Computed values

formula & system & functional & remark & forward barrier [eV] & reverse barrier [eV] & reaction energy (final less initial state) [eV] \\
\hline
regular O atom near the interface of nitrided SiO2 on the polar faces of 4H-SiC & 1.0 Å into the amorphous SiO2 from interface 1, the Si face, (0001), of 4H-SiC against nitrided SiO2, total charge +1, reaction: H in a bond of the channel → H on the interface's O & HSE06 & one path at one site in one model; not checked against measurements & 0.68 & 1.56 & -0.88 \\
SiO$_2$ on pseudomorphic Si$_{0.75}$Ge$_{0.25}$(110) with the in-plane lattice constant of Si & Si dangling bond (backed by three Si, a centre of the Pb family) near the interface, 0.7 Å into the Si0.75Ge0.25 from interface 2, total charge 0, reaction: Si• + HF → Si-F + H & r2SCAN+rVV10 & one path at one site in one model; the released atom ends up bonded, not free; not checked against measurements & 0.94 & 1.21 & -0.27 \\
O vacancy near the interface between monoclinic HfO$_2$(001) and amorphous SiO$_2$, HfO$_2$ on top & 6.0 Å into the amorphous SiO2 from interface 1, total charge 0, reaction: Si-Si + HF → Si-F + H-Si & HISS & one path at one site in one model; not checked against measurements & 2.00 & 3.10 & -1.10 \\
Si dangling bond (Si_2O≡Si•) near the interface of the HfO$_2$/SiO$_2$ stack with Si(001) (model 2) & 0.5 Å into the Si from interface 4, the lower (001) face of Si against SiO2, total charge -1, reaction: Si-H → H in one of that atom's back bonds & HISS & one path at one site in one model; a carrier stays in the bands, so the reacting atoms have another charge; the same calculation in HSE06 missed its lab check & 2.27 & 0.18 & 2.08 \\